Calculated properties

compound & system & functional & remark & result \\
\hline
Pca2₁ ZrO2 with Ga on 6.25% and Ta on 6.25% of the cation sites & cell and ions relaxed to zero stress, single Zr28Ga2Ta2O64 SQS cell & DFT-LDA & not checked against measurements & Hill bulk modulus 211 GPa; Hill shear modulus 102 GPa \\
surface reaction CH2CHCHCH2(ads) + O(ads) → CH2CHCHCH(ads) + OH(ads) on Ru(10-15) & - & optB88-vdW//rev-vdW-DF2 & not checked against measurements & reaction energy (each species adsorbed separately) 0.85 eV \\
the transition state of the gas-phase ligand exchange VOCl3 + BH3 → VH(O)Cl2 + BH2Cl & singlet path, step 2 of 2 & ωB97X-D3(BJ) & - & B-Cl distance (bond that the reaction forms) 1.89 Å; B-Cl Mayer bond order (bond that the reaction forms) 0.86 \\
interstitial Ni in amorphous Al2O3 & in the 0 charge state, mean over the most stable site of each cell & PBEsol on r2SCAN geometries & not checked against measurements; a learned potential made the glass & solution energy (against bulk Ni) 2.30 eV; solution energy (against a free Ni atom) -3.16 eV \\
a-In–Ga–Zn–O with cation ratio In:Ga:Zn = 4:1:1 & In atom (bonded to 5 O; 2.50 Å from the defect) at interstitial H (charge +1; as a hydroxyl; nearest metals In at 2.5 Å, In at 2.6 Å, In at 2.8 Å, Ga at 3.1 Å and In at 3.1 Å) & r2SCAN meta-GGA & such values missed their lab check, which had only other elements; a learned potential made the glass & quadrupole coupling C_Q of ¹¹⁵In 82 MHz; field-gradient asymmetry η 0.10 \\
OH neutral loss (Ge(OH)4⁻ → Ge(OH)3⁻, gas phase) & - & ωB97M-V//ωB97X-D3(BJ) & not checked against measurements & dissociation energy at 0 K 1.88 eV \\
A-type lanthanum sesquioxide & Mn at the La position, μ_tot(q = +2) = 2 μB, μ_tot(q = +1) = 3 μB & HISS & one charge is never the lowest (negative U); such values missed their lab check & relaxation energy (charge +2, from the geometry of charge +1) 1.52 eV; Huang Rhys factor (charge +2, from the geometry of charge +1) 39; effective phonon energy (charge +2, along the +2/+1 configuration coordinate) 35 meV; relaxation energy (charge +1, from the geometry of charge +2) 1.69 eV; Huang Rhys factor (charge +1, from the geometry of charge +2) 45; effective phonon energy (charge +1, along the +2/+1 configuration coordinate) 34 meV \\
acidic Si–C hydrolysis (cluster: Si(CH3)3-CH3, model for: low-k SiCOH, etchant: aq. H3O⁺) & microsolvated by 3 additional H2O, c(etchant) = 1 mol/L, dissociative path & ωB97M-V/SMD//B3LYP-D4 & this method missed its lab check; the change with temperature is unreliable; probably too high, as the hydronium must stay beside the bond & Gibbs energy barrier at 80 °C (largest rise from the reactants or any minimum reached first) 165.2 kJ/mol; log10 of the Eyring rate per bond in s⁻¹ (80 °C, 1 mol/L of etchant) -11.6; Gibbs energy barrier at 160 °C (largest rise from the reactants or any minimum reached first) 178.7 kJ/mol; log10 of the Eyring rate per bond in s⁻¹ (160 °C, 1 mol/L of etchant) -8.6 \\
gas-phase reaction C6H5NH2 + SiCl(OSiH3)3 → HCl + Si(OSiH3)3(NHC6H5) & second reactant: a molecular model of a chloride; surface modeled: silica & PBE0-D3(BJ)//ωB97X-D3(BJ) & not checked against measurements & reaction enthalpy at 298 K 22.6 kJ/mol \\
neutral H atom interacting with a neutral F atom in vacuum & lowest electronic state found, unrestricted calculation & scalar-relativistic r2SCAN & - & expectation value of S² (0.6 Å apart) 0.00; expectation value of S² (0.7 Å apart) 0.00; expectation value of S² (0.8 Å apart) 0.00 \\
Mo(110)-(2×1) with 0.5 ML of O in threefold hollow sites & surface Mo atom (bonded to 2 O and 10 Mo, and to S of the adsorbate; 1.0 Å below the adsorbate-free surface's top heavy atom) beside intact adsorbed HexSH, surface concentration Γ = 0.89 nm⁻² & r2SCAN+rVV10 & at best metastable, as a reacted form is lower & shortest bond length Mo-O 2.05 Å; longest bond length Mo-O 2.10 Å; shortest bond length Mo-Mo 2.64 Å; longest bond length Mo-Mo 3.20 Å; bond length Mo-S (to the adsorbate) 2.51 Å \\
Mo on W's site beside a vacancy of S in free-standing monolayer 2H-WS2 & - & rev-vdW-DF2 & such values missed their lab check & transition level above valence band (0/-1) 1.61 eV; transition level below conduction band (0/-1) 0.25 eV; transition level relative to the vacuum level (0/-1) -4.32 eV \\